DFT results

We ran ωB97M-V/SMD//B3LYP-D4 on the second transition state in the aqueous cleavage of the Ge-Ge bond of Ge(OH)3-GeH3 (a cluster model of germanium) by HF2⁻ (3 further explicit waters, etchant at 1 mol/L, associative path; at this point: Ge-Ge breaks) and found that its Wiberg bond index of the Ge–Ge bond to the leaving group is 0.12, its IAO-derived charge of the germanium center is 1.78 e and its leaving Ge atom charge (IAO) is -0.36 e.
We ran ωB97X-D3(BJ) on gaseous Te(SH)2⁺ (doublet, cation of: bis(sulfanyl)tellurium) and found that its E_ZPE is 0.524 eV, its min. harmonic vib. freq. is 130 cm-1 and its largest harmonic wavenumber is 2719 cm-1.
We ran PBEsol on titanium disilicide (Cmcm, orthorhombic) (remark: not checked against measurements) and found that its Schottky formation energy per f.u. (isolated vacancies) is 3.14 eV, its antisite pair formation energy (non-interacting defects) is 4.85 eV, its Ti Frenkel pair formation energy for well-separated defects is 6.84 eV and its Si Frenkel pair formation energy for well-separated defects is 5.41 eV.
We ran HSE06 on r²SCAN geometries on an O atom (bonded to 2 In and 1 Ga; 2.91 Å from the defect) at an O vacancy holding two H (charge +2; as one H on metal and a hydroxyl; the missing O was bonded to 3 In; nearest metals In at 2.0 Å, In at 2.2 Å, In at 2.2 Å, Ga at 3.0 Å and Zn at 3.1 Å) in amorphous In-Ga-Zn oxide (In:Ga:Zn = 4:2:3) (remark: such values missed their lab check; a learned potential made the glass) and found that its ¹⁷O quadrupolar coupling constant C_Q is 4.75 MHz.